Calculated properties

formula & system & method & remark & result \\
\hline
one phosphorus atom adsorbed on the bare (001) face of β-phase Mo$_2$N & - & RPBE & the same calculation in r2SCAN+rVV10 missed its lab check on barriers & lowest hopping diffusion barrier 2.085 eV \\
reaction Al(EtCp)Cl2* → AlCl2* + (EtCp)* on Al/Co-terminated CoAl(110) & - & optB88-vdW//rev-vdW-DF2 & the same calculation in rev-vdW-DF2 missed its lab check; an adsorbate's ring lies on the surface, and has nearly left its metal; the program warned about an electronic state & activation energy from the adsorbed reactant 0.55 eV \\
a shorted capacitor of wurtzite ZnO (0001) between Cu(111) electrodes & 8 cation planes thick, fcc Cu strained to fit the film, abrupt single-domain model & r2SCAN+rVV10 & the same calculation in HSE06 missed its lab check; sensitive to the k-mesh; a band edge is near the Fermi level in r2SCAN+rVV10, so carriers may spill into the film & Φ$_n$ (P pointing away from the interface) -0.40 eV; E$_C$ − E$_F$ at the interface that the polarisation points towards 0.16 eV; φ$_{Bp}$ at the interface where P points from the electrode into the film 1.58 eV; Schottky barrier for holes Φ$_{Bp}$ (P toward the contact) 1.03 eV \\
amorphous In-Ga mixed oxide with a molar In-to-Ga ratio of 2:1 & O atom (neighbours Ga at 1.88 Å (which has 4 O), In at 2.10 Å (5 O), In at 2.12 Å (5 O); 3.07 Å from the defect) at an O vacancy holding one H (charge -1; as H on metal; the missing O was bonded to 2 In and 1 Ga; nearest metals Ga at 1.9 Å, In at 2.2 Å, In at 2.3 Å, In at 3.0 Å and In at 3.6 Å) & HSE06 ΔSCF on r2SCAN geometries & not checked against measurements; a learned potential made the glass; it may ionize in a larger cell; metals trap two of the electrons, and in HSE06 such forms are almost never as stable as charge +1; includes a lasting rearrangement of the glass; without the cell's charged background, about 0.2 eV higher per unit of positive charge & core-electron binding energy shift ΔCEBE of O 1s from the O mean in the defect-free film -0.01 eV \\
bare α-Al$_2$O$_3$ (0001) substrate & surface O atom (bonded to W of the adsorbate; 4.6 Å above the adsorbate-free surface's top heavy atom) beside reacted WCl6 (split into Cl5OW (with O from the slab, on Al) and Cl (on Al)), surface coverage 0.73 nm⁻² & r2SCAN ΔSCF on r2SCAN+rVV10 geometries & its lab check passed, but had no case like this; other products may be lower & initial-state term of ΔE$_B$(O 1s) relative to the substrate line 2.97 eV \\
otherwise clean Si(001)-2×1 with an in-plane strain of −3.0% & reaction SiH2Cl* → SiH2* + Cl* (decomposition of an adsorbed fragment; the group's Cl moves to a surface Si atom that is three or more bonds from its site, and its Si atom bonds to a surface Si atom that is two bonds from its site) at the two atoms of one dimer (Si-SiH2Cl and Si-Cl), surface supercell of 2.22 nm² & RPBE//r2SCAN+rVV10 & r2SCAN+rVV10 missed its lab check on barriers; a state with two lone dangling bonds may have a lower, spin-polarized form; the reference surface relaxed to a lower form & E$_a$ 0.60 eV; reverse barrier 0.73 eV \\
wet-etch step in which aqueous OH⁻ and N(CH$_3$)$_4$⁺ together break the Si-O bond of the SiO$_2$ model Si(OSiH$_3$)(OH)F-OSiH$_3$ & 3 additional explicit water molecules, 1 M preassociated etchant, associative pathway & PBE0-D3(BJ)/SMD//B3LYP-D4 & this method missed its lab check & free energy of the pre-reaction complex with respect to the isolated reactants at 25 °C -35.4 kJ mol⁻¹; free energy of TS1 with respect to the isolated reactants at 25 °C (Si–O formation with 2 H transfers) 26.5 kJ mol⁻¹; free energy ΔG of the reaction intermediate referenced to infinitely separated reactants (adduct, 25 °C) -22.9 kJ mol⁻¹; Gibbs energy at 25 °C of the second transition state, where the silicon–oxygen bond breaks, referenced to infinitely separated reactants 6.4 kJ mol⁻¹; ΔG(separated reactants → product complex) at 25 °C -32.5 kJ mol⁻¹ \\
reaction Ir(C2H4)2(acac)* → Ir(C2H4)2* + acac* on Ir(111) precovered with 15.5 Zn per nm² & 1.61 nm² cell, acac: acetylacetonate & rev-vdW-DF2 & this method missed its lab check on clean surfaces' barriers; the barrier may be far too high, as the path may not begin at the reactant's lowest pose; the saddle is mainly another motion than the bond's breaking; it binds differently on the clean surface & transition-state energy relative to that on the clean surface, both referenced to the gas phase 1.86 eV \\